Simulation summary

We ran B3LYP-D4/C-PCM on the third transition state in the aqueous cleavage of the Si-N bond of Si(OH)2F-NHSiH3 (a cluster model of silicon nitride) by HF2⁻ (3 further explicit waters, etchant at 1 mol/L, associative path; at this point: Si-N breaks) and found that its Si–N distance to the leaving group is 2.398 Å and its absolute value of the imaginary frequency is 122 cm⁻¹.
We ran DFT-r2SCAN on a Zn atom (bonded to 4 O; 2.81 Å from the defect) at an O vacancy holding two H (charge 0; as two H on metals; the missing O was bonded to 1 Ga and 2 Zn; nearest metals Ga at 1.8 Å, Zn at 2.0 Å, Zn at 2.8 Å, In at 2.9 Å and Ga at 3.7 Å) in low-density a-InGaZnO4 model with ρ = 4.75 g·cm⁻³ (remark: such values missed their lab check; a learned potential made the glass) and found that its electric quadrupole interaction constant C_Q(⁶⁷Zn) is 26.7 MHz and its asymmetry ηQ of the quadrupole coupling tensor is 0.73.
When the reaction GaCl3(g) + H* → GaCl2* + HCl(g) (exchange with a surface group; the two bonds swap partners) at a surface Ge atom next to Ge on Si(001)-(2×1):H (periodic surface cell, 2.36 nm²) is calculated with transition-state theory on r²SCAN+rVV10 (remark: not checked against measurements), the log10 of the reaction rate per free site in s⁻¹ from the gas at 1 Torr and 400 °C is -0.8, the log10 of the reaction rate per free site in s⁻¹ from the gas at 1 Torr and 600 °C is 0.0, the log10 of the reaction rate per free site in s⁻¹ from the gas at 1 Torr and 800 °C is 0.5, the log10 of the reaction rate per free site in s⁻¹ from the gas at 1 Torr and 1000 °C is 0.9, the log10 of the surface reaction rate constant in s⁻¹, starting from the adsorbed state, at 400 °C is 5.4 and the log10 of the surface reaction rate constant in s⁻¹, starting from the adsorbed state, at 600 °C is 7.2.
We ran rev-vdW-DF2//r²SCAN+rVV10 on the reaction O-H* + Ru(acac)2(CO)2 → O-Ru(acac)(CO)2* + Hacac (Ru(acac)2(CO)2 = bis(acetylacetonato)dicarbonylruthenium) at a full inhibitor layer of bis(dimethylamino)dimethylsilane (bound by SiMe2(NMe2)2 + H* → SiC4H12N* + C2H7N; 0.7 per nm²) on methylated amorphous SiO2 (a model of SiOCH), with 2.8 Si-CH3 and 1.4 OH per nm² (1.45 nm² cell) (remark: not checked against measurements; from a constrained structure, not a true saddle; one patch of a glass that a learned potential made; the slab may have a lower form) and found that its TS energy relative to separated reactants is 0.71 eV, its activation energy from the adsorbed state is 1.43 eV and its transition-state destabilization by the inhibitor (positive if raised), inhibited minus uninhibited surface at their respective best sites is 0.33 eV.
When Ru(C2H4)* → Ru* + C2H4* on the Ru(10-15) surface is calculated with optB88-vdW//rev-vdW-DF2 (remark: this method puts whole depositions too far uphill), the energy change of the surface reaction, each species adsorbed on its own is -0.10 eV.
When a C atom (bonded to H, N and C; one of 2 alike) of intact adsorbed pyridine on Al2O3 (amorphous, 7.2 surface F per nm²) (adsorbate coverage of 0.90 per nm²) is calculated with r²SCAN ΔSCF on r²SCAN+rVV10 geometries (remark: its lab check passed, but had no case like this; one small patch, and a learned potential made the glass; the surface is metastable, as it has a lower form), the C 1s binding energy (referenced to the vacuum level of the adsorbate-free surface, calibrated to one measured line) is 292.69 eV.
When wurtzite GaN with Be on 8.33% of the cation sites and Ti on 8.33% of the cation sites (stress-free, one quasi-random Ga40Be4Ti4N48 cell, single domain) is calculated with DFT (LDA) (remark: not checked against measurements), the e33 is 0.84 C/m², the e31 is -0.40 C/m², the e15 is -0.24 C/m² and the piezoelectric stress constant e31,f of a clamped thin film is -0.64 C/m².
When gaseous P2 (name: diphosphorus) is calculated with ωB97M-V//ωB97X-D3(BJ) (remark: not checked against measurements), the AIE is 10.23 eV, the vertical first electron affinity is 0.39 eV, the EA (adiabatic) is 0.53 eV and the vertical detachment energy of the anion is 0.64 eV.
When Mo migration by the vacancy mechanism in Ta (space group Im-3m) (path: the lowest for long-range travel, on Ta's site, paired with a vacancy of Ta) is calculated with RPBE, the activation barrier for hopping is 1.23 eV.
When the gas-phase reaction WO2Cl2 → WO2Cl + Cl is calculated with PBE0-D3(BJ), the d_reactant(W-Cl), leaving ligand is 2.246 Å, the total Mayer-Wiberg bond order to the leaving ligand is 0.90, the relaxed bond stiffness (inverse compliance) of the bond being cleaved is 306 N/m, the q_Bader(LG), reactant (LG = leaving group) is -0.51 e and the ΔE_elec for dissociation into unrelaxed fragments is 469 kJ/mol.
When one Ag atom on free-standing monolayer 1H-MoS2 with Re in place of one Mo (at the transition state for passing through) is calculated with r²SCAN+rVV10, the shortest Ag–Mo interatomic distance is 2.62 Å and the deformation energy of the sheet is 6.95 eV.
We ran r²SCAN+rVV10 with HSE06 band edges on As_In in InSb (remark: an unsure finite-size correction; a charge may not be stable; a lower state may be missing; spin-orbit coupling matters here, and is left out; this method missed its lab check) and found that its charge-state transition level (+/2+) referenced to the VBM is 0.01 eV and its charge-state transition level (+/2+) under the CBM is 0.35 eV.
We ran DFT-PBEsol on the Sb_Si substitution at the CSL Σ5 (310)[001] symmetric tilt boundary in CaF2-structured CoSi2 (A = 0.89 nm² per solute) (remark: not checked against measurements; the fracture surfaces are metastable) and found that its effect of solute on work of separation, per solute atom, Rice-Wang (positive = cohesion-enhancing, negative = embrittling), ground-state solute site on either fracture surface is -1.92 eV.
When an O atom (bonded to 1 Ga and 3 Zn; 2.29 Å from the defect) at interstitial H (charge -1; as a hydroxyl; nearest metals Zn at 2.4 Å, Ga at 2.5 Å, Zn at 2.5 Å, Zn at 2.5 Å and Ga at 3.0 Å) in amorphous oxide of Ga and Zn in the atomic ratio 1:2 is calculated with DFT-r2SCAN (remark: such values missed their lab check; a learned potential made the glass; metals trap two of the electrons, and in HSE06 such forms are almost never as stable as charge +1; the sign means little, as η is near 1), the ¹⁷O quadrupolar coupling constant C_Q is 2.75 MHz and the asymmetry ηQ of the quadrupole coupling tensor is 0.96.
We ran DFT-HSE06 on interstitial Cr in α-Si3N4 (space group P31c) (remark: a lower state may be missing; this method missed its lab check) and found that its most positive thermodynamically stable charge state is 2 e and its lowest stable charge state q is -3 e.
We ran r²SCAN on HSE06 geometries on N_i in Si (charge 0, spin 1/2, about Cs symmetry, nucleus: Si with 4 Si at 2.37 to 2.46 Å, 3.29 Å from the atom with the most spin) and found that its Voronoi spin population of the atom is 0.050 electrons.
We ran HISS on a vacant O site near the interface of SiO2 on 4H-SiC (0001) and (000-1) (0.9 Å into the amorphous SiO2 from interface 1, the Si face, (0001), of 4H-SiC against SiO2, total charge +1, reaction: Si-H-Si → Si-Si + H on a nearby anion) (remark: one path at one site in one model; the products have a lower arrangement; not checked against measurements) and found that its reverse activation energy is 1.63 eV and its energy change of the reaction (products minus reactants) is 1.00 eV.
We ran harmonic transition-state theory on rev-vdW-DF2 on the reaction CCCCC* → CCC* + C2* on Al-terminated Al3Ta(110) (remark: this method missed its lab check on barriers) and found that its log10(kf/s⁻¹) at 200 °C is 3.0, its log10(kf/s⁻¹) at 300 °C is 4.7, its log10(kf/s⁻¹) at 400 °C is 6.0 and its lg(k_rev/s⁻¹) at 300 °C, site-normalised, unit coverages is -3.7.
When an In atom (bonded to 4 O and 1 H; to 5 O without the defect; 1.77 Å from the defect) at an O vacancy holding one H (charge -1; as H on metal; the missing O was bonded to 3 In; nearest metals In at 1.8 Å, In at 1.9 Å, In at 2.1 Å, Ga at 3.5 Å and In at 3.7 Å) in amorphous oxide with a metal composition of In:Ga:Zn = 3:1:1 is calculated with DFT-r2SCAN (remark: such values missed their lab check, which had only other elements; a learned potential made the glass; it may ionize in a larger cell; metals trap two of the electrons, and in HSE06 such forms are almost never as stable as charge +1), the ¹¹⁵In NMR quadrupolar coupling parameter C_Q is 73 MHz and the asymmetry ηQ of the quadrupole coupling tensor is 0.39.
We ran transition-state theory on rev-vdW-DF2//r²SCAN+rVV10 on the reaction [C2H5O]* + Ru(EtCp)2 → EtCp* + [C2H5O]Ru(EtCp) (Ru(EtCp)2 = bis(ethylcyclopentadienyl)ruthenium) at a full inhibitor layer of ethanol (bound by EtOH + OH* → C2H5O* + H2O; 5.9 per nm²), less one molecule per cell, on a-HfO2 with an OH site density of 6.7 sites/nm² (lateral cell area 1.19 nm², under 10 Pa of gas) (remark: not checked against measurements; from a constrained structure, not a true saddle; one patch of a glass that a learned potential made; with estimated vibrations) and found that its decadic logarithm of the rate coefficient in s⁻¹ for reaction out of the adsorbed state at 250 °C is -40.4.
When gas-phase MoO(OH)2 fragmenting into Mo(OH)2 and atomic oxygen is calculated with ωB97M-V//ωB97X-D3(BJ) (remark: not checked against measurements; a ground state's spin is unsure), the bond strength (BDE, 0 K) is 6.63 eV.
When an In atom (neighbours O at 2.15, 2.15, 2.15 and 2.31 Å; H at 2.19 Å; nearest metal Ga at 2.89 Å; 1.83 Å from the defect) at an O vacancy holding one H (charge 0; as H on metal; the missing O was bonded to 1 In, 2 Ga and 1 Zn; nearest metals In at 1.8 Å, Ga at 2.0 Å, Zn at 2.2 Å, Ga at 2.5 Å and Ga at 3.5 Å) in amorphous oxide with a metal composition of In:Ga:Zn = 3:2:1 is calculated with LAK on r²SCAN geometries (remark: not checked against measurements; a learned potential made the glass; it may ionize in a larger cell; the isotropic part lacks core polarization; this form is never the stable one in HSE06), the A_iso(¹¹⁵In) is 1224 MHz, the ¹¹⁵In HFCC (smallest-magnitude principal component) is 1170 MHz, the ¹¹⁵In hyperfine interaction along the principal axis of second-strongest coupling is 1178 MHz and the ¹¹⁵In hyperfine coupling tensor principal component (largest in magnitude) is 1323 MHz.
When a Ga atom (bonded to 5 O; 3.56 Å from the defect) at interstitial H (charge +1; as a hydroxyl; nearest metals Zn at 2.5 Å, In at 2.6 Å, In at 2.7 Å, In at 2.9 Å and In at 3.2 Å) in amorphous In-Ga-Zn oxide (In:Ga:Zn = 2:1:1) is calculated with DFT-r2SCAN (remark: such values missed their lab check; a learned potential made the glass), the C_Q(⁷¹Ga) is 13.0 MHz and the asymmetry ηQ of the quadrupole coupling tensor is 0.61.
We ran rev-vdW-DF2 on the reaction Al(CH3CH(CH2)CH3)3* + ScI3* → Al(CH3CH(CH2)CH3)3I* + ScI2* on Al/Sc-terminated Al3Sc(111) (remark: this method missed its lab check; no saddle, and the path may rise further; the top lies below the separated reactants or products) and found that its peak energy of the proposed reaction pathway with respect to the separately adsorbed reactants is 0.88 eV.
When Pt_C in 4H-SiC (4H phase, carbon k position, q = +2, 1×10²⁶ defects/m³, orientation-averaged, no scattering by free electrons or holes) is calculated with r²SCAN + T-matrix and Boltzmann transport (remark: this method missed its lab check on dopants that give free carriers; the defect's scattering is probably a little low), the phonon thermal conductivity degradation (T = 300 K) is 73 % and the defect contribution to the thermal resistivity at room temperature is 6.3 m K/kW.
When Ir(CH2CHCCH2) adsorbed on Ir(111) is calculated with rev-vdW-DF2 (remark: this method missed its lab check), the formation energy relative to Ir(s), CH4(g) and H2(g) is 4.42 eV.
We ran ωB97M-V//ωB97X-D3(BJ) on the gas-phase dissociation HfCl2(NMe2)⁻ → HfCl2⁻ + NMe2 (remark: not checked against measurements) and found that its ΔE of dissociation at 0 K is 3.53 eV.
We ran LAK on r²SCAN geometries on an O atom (bonded to 4 Zn; 3.17 Å from the defect) at an O vacancy holding two H (charge 0; as two H on metals; the missing O was bonded to 1 Ga and 2 Zn; nearest metals Zn at 1.8 Å, Zn at 1.9 Å, Ga at 2.4 Å, Zn at 3.3 Å and Ga at 3.3 Å) in amorphous In-Ga-Zn oxide (In:Ga:Zn = 1:1:4) (remark: such values missed their lab check; a learned potential made the glass) and found that its ¹⁷O quadrupolar coupling constant C_Q is 1.54 MHz.
When gaseous Si(nPr)(OMe) (name: methoxo(propyl)silicon) is calculated with r²SCAN-D4//ωB97X-D3(BJ) (remark: not checked against measurements), the VIE is 7.81 eV, the AIE is 7.36 eV, the EA (adiabatic) is 0.38 eV and the vertical detachment energy of the anion is 0.56 eV.
We ran PBE0-D3(BJ)/SMD//B3LYP-D4 on acid hydrolysis of the W–O bond in the WO3 cluster model WO2(OH)-OWO2OH by aqueous H3O⁺ (hydrolytic pathway, 1 M etchant, 3 added explicit waters) (remark: this method missed its lab check; probably too high, as the hydronium must stay beside the bond; the metal has fewer neighbors than in many solids, so may react far more easily than its film; the metal may hold too few waters; ωB97M-V's barriers on metals are below measured ones; forms with a further bridge, which can be much lower, were left out) and found that its ΔG‡ at 25 °C (maximum rise in G from the reactants or any prior minimum) is 52.1 kJ/mol and its log₁₀(k_TST/s⁻¹) per bond (25 °C, [etchant] = 1 M) is 3.7.
When Ga2O3 (space group C2/m) (isostructural with β-Ga2O3, a > c > b, 104° between a and c, [100] tensile strain under uniaxial stress conditions) is calculated with DFT-r2SCAN, the deformation energy ΔE at 1% strain in tension is 0.5 meV/atom, the deformation energy ΔE at 2.5% strain in tension is 3.1 meV/atom, the deformation energy ΔE at 5% strain in tension is 12.1 meV/atom, the deformation energy ΔE at 7.5% strain in tension is 26.3 meV/atom, the deformation energy ΔE at 8.8% strain in tension is 34.9 meV/atom and the deformation energy ΔE at 10% strain in tension is 44.2 meV/atom.
We ran ωB97M-V/C-PCM//B3LYP-D4 on the breaking of the Si-N bond by HF2⁻(aq) in SiN_x modeled as the cluster Si(NH2)2F-NHSiH3 (associative pathway, second alternative to the lowest one located, 3 additional explicit waters, etchant concentration 1 mol/L) (remark: this method missed its lab check; ωB97M-V's Si-N barriers are far below those from measured etch rates) and found that its ΔG‡ at 25 °C (maximum rise in G from the reactants or any prior minimum) is 59.8 kJ/mol.